Within r2SCAN-D4/SMD//B3LYP-D4 with 12 explicit outer waters, the equilibrium between [Cd(H2O)7]²⁺ + C10H12N2O8⁴⁻ and [Cd(C10H12N2O8)(H2O)]²⁻ + 6 H2O in water (ligand, in any protonation state: ethylenediaminetetraacetate) (remark: the same calculation in ωB97M-V/SMD missed its lab check; the method's mean absolute error on like measurements is 2.9 log units) is found to have a log10 of the stability constant at 25 °C of 30.6.
Within ωB97M-V/C-PCM//B3LYP-D4 with no outer waters, the aqueous equilibrium [Cr(C3H4N2)(H2O)5]³⁺ + C3H4N2 ⇌ [Cr(C3H4N2)2(H2O)4]³⁺ + H2O (ligand, in any protonation state: imidazole) (remark: the same calculation in ωB97M-V/SMD missed its lab check) is found to have a log10 of the stability constant at 25 °C of 9.5.
Within PBE0-D3(BJ)/SMD//B3LYP-D4 with no outer waters, the conversion of [Co(H2O)6]²⁺ to [Co(C6H18N4)(H2O)2]²⁺ in water with uptake of one C6H18N4 and loss of 4 H2O (ligand, in any protonation state: triethylenetetramine) (remark: the same calculation in ωB97M-V/SMD missed its lab check; the method's mean absolute error on like measurements is 10.0 log units) is found to have a log10 of the stability constant at 25 °C of 26.6.
the aqueous equilibrium [Fe(C5H7O2)(H2O)4]²⁺ + C5H7O2⁻ ⇌ [Fe(C5H7O2)2(H2O)2]⁺ + 2 H2O (ligand, in any protonation state: acetylacetonate) was studied in PBE0-D3(BJ)/SMD//B3LYP-D4 with no outer waters (remark: the same calculation in ωB97M-V/SMD missed its lab check; the method's mean absolute error on like measurements is 10.0 log units), where its log10 of the stability constant at 25 °C equals 21.8.
Within PBE0-D3(BJ)/SMD//B3LYP-D4 with no outer waters, the aqueous equilibrium [Ni(C2H3O2)2(H2O)3] + C2H3O2⁻ ⇌ [Ni(C2H3O2)3(H2O)3]⁻ (ligand, in any protonation state: acetate) (remark: the same calculation in ωB97M-V/SMD missed its lab check; the method's mean absolute error on like measurements is 10.0 log units) is found to have a log10 of the stability constant at 25 °C of 4.1.
Within ωB97M-V/SMD//B3LYP-D4 with no outer waters, the reaction of [Sn(H2O)5]²⁺ with NH2OH in water to give [Sn(NH2OH)(H2O)4]²⁺ and H2O (ligand, in any protonation state: hydroxylamine) (remark: this method missed its lab check; the method's mean absolute error on like measurements is 9.3 log units) is found to have a log10 of the stability constant at 25 °C of 4.4 and a standard reaction free energy ΔG° at 25 °C of -25.4 kJ/mol.
Within ωB97M-V/SMD//B3LYP-D4 with no outer waters, the reaction of [Ru(C3H4N2)(H2O)5]²⁺ with C3H4N2 in water to give [Ru(C3H4N2)2(H2O)4]²⁺ and H2O (ligand, in any protonation state: pyrazole) (remark: this method missed its lab check; the method's mean absolute error on like measurements is 9.3 log units) is found to have a log10 of the stability constant at 25 °C of 8.2 and a standard reaction free energy ΔG° at 25 °C of -46.7 kJ/mol.
Within r2SCAN-D4/SMD//B3LYP-D4 with 12 explicit outer waters, the aqueous equilibrium [Ag(C2H4NO2)(H2O)2] + C2H4NO2⁻ ⇌ [Ag(C2H4NO2)2]⁻ + 2 H2O (ligand, in any protonation state: glycinate) (remark: the same calculation in ωB97M-V/SMD missed its lab check; the method's mean absolute error on like measurements is 2.9 log units) is found to have a log10 of the stability constant at 25 °C of 6.3.
the aqueous equilibrium [Pb(C2H7NO)(H2O)4]²⁺ + C2H7NO ⇌ [Pb(C2H7NO)2(H2O)]²⁺ + 3 H2O (ligand, in any protonation state: ethanolamine) was studied in PBE0-D3(BJ)/SMD//B3LYP-D4 with no outer waters (remark: the same calculation in ωB97M-V/SMD missed its lab check; the method's mean absolute error on like measurements is 10.0 log units), where its log10 of the stability constant at 25 °C equals 6.0.
the solution equilibrium [Bi(H2O)8]^3+ + C10H12N2O8^4- <=> [Bi(C10H12N2O8)(H2O)2]^- + 6 H2O (water as solvent) (ligand, in any protonation state: ethylenediaminetetraacetate) was studied in r2SCAN-D4/SMD//B3LYP-D4 with no outer waters (remark: the same calculation in ωB97M-V/SMD missed its lab check; the method's mean absolute error on like measurements is 10.1 log units), where its log10 of the stability constant at 25 °C equals 57.7.
[Mn(CH2N5)(H2O)5]⁺(aq) + CH2N5⁻(aq) ⇌ [Mn(CH2N5)2(H2O)4](aq) + H2O (ligand, in any protonation state: 5-aminotetrazolate) was studied in LC-ωPBE-D3(BJ)/SMD//B3LYP-D4 with no outer waters (remark: the same calculation in ωB97M-V/SMD missed its lab check; the method's mean absolute error on like measurements is 10.4 log units), where its log10 of the stability constant at 25 °C equals 4.4.
the aqueous equilibrium [Ce(H2O)8]³⁺ + CH4N2O ⇌ [Ce(CH4N2O)(H2O)7]³⁺ + H2O (ligand, in any protonation state: urea) was studied in r2SCAN-D4/SMD//B3LYP-D4 with 12 explicit outer waters (remark: the same calculation in ωB97M-V/SMD missed its lab check; the method's mean absolute error on like measurements is 2.9 log units; Ce's f orbital was held fixed, which can move it by several kJ/mol), where its log10 of the stability constant at 25 °C equals 2.2.